DFT results

compound	space group	case	functional	remark	result
TaMoSSe3	P3m1, No. 156	As on the S site (next to 3 Mo), 1 in 6	HSE06+D3(BJ)	-	density of states N(E) averaged over approximately EF ± 0.4 eV 0.359 states/eV per atom
CaMgIn	I4/mmm, No. 139	neutral O interstitial, 30-atom cell	r2SCAN+rVV10	-	density of states N(E) averaged over approximately EF ± 0.4 eV 0.592 states/eV per atom
Y2CSe	P6_3/mmc, No. 194	Cl on the Se site, 1 in 8	r2SCAN+rVV10	-	substitution energy E_sub -0.4 eV
HfTaFe4	F-43m, No. 216	neutral Hf vacancy defect, 24-atom cell	PBEsol	-	density of states N(E) averaged over approximately EF ± 0.4 eV 1.017 states/eV per atom; degree of spin polarisation around EF -4.17 %; largest local spin magnetic moment μ_spin 1.798 μ_B
TiW2(100) surface	I4/mmm, No. 139	11.0 Å film	HSE12s	doubtful: it includes the strain energy of another functional's geometry	E_surf 3.4 J/m^2
Sn3Ge11	R3m	-	rev-vdW-DF2	-	density of states N(E) averaged over approximately EF ± 0.4 eV 0.071 states/eV per atom
ordered Hf0.2Zr0.8Zn	P4/mmm, No. 123	-	PET-OMat-S (machine-learned potential)	-	volume per atom 18 Å^3/atom
Pd3Au(100) surface	I4/mmm, No. 139	7.9 Å film	r2SCAN+SOC	-	work function Φ 5.2 eV
HfSbTe	C2/m, No. 12	-	r2SCAN	-	lattice parameter a 6.973 Å; lattice parameter b 13.53 Å; unit-cell edge length c 3.904 Å
Sc4BBrCl4(010) surface	C2/m, No. 12	3.6 Å film	vdW-DF3-opt2	-	ionisation energy 3.3 eV
In2Ge2O7	Fd-3m, No. 227	Te on the O site (2-fold site), 1 in 28	r2SCAN	-	substitution energy E_sub 8.1 eV
ordered MgPt2Al0.5Ga1.5	Fmm2, No. 42	-	PET-MAD-S 1.6 (machine-learned potential)	-	vt (polycrystal) 1.813 km/s; Debye temperature from elastic wave velocities 237.4 K
Pd3Tl2S2	R-3m	Sn substituting for Tl (8-fold site), 1 in 8	HSE12	-	density of states N(E) averaged over approximately EF ± 0.4 eV 0.340 states/eV per atom
At2Br	C2	sheet, 2 layers	LDA	-	ionisation energy 6.2 eV
Hf2ZrTiSe8	P1	neutral Se vacancy (site 6 of 8), 24-atom cell, from the pure elements	vdW-DF-cx	doubtful: it includes the strain energy of another functional's geometry	ΔEf 3.3 eV
Y5Ge3	P6_3/mcm, No. 193	Cr on the Ge site, 1 in 12	r2SCAN+rVV10	-	density of states N(E) averaged over approximately EF ± 0.4 eV 0.592 states/eV per atom; degree of spin polarisation around EF -5.37 %; largest local spin magnetic moment μ_spin 3.949 μ_B